Simulation summary

Crystal, Space group, Method, Remark, Energy of mixing from Ca4MgS5 and Ca4MgTe5 in the Immm structure [meV/atom]
Ca4MgTe4S, "Immm, No. 71", r2SCAN, doubtful: the cell and its end members may not have kept one structure, 33.60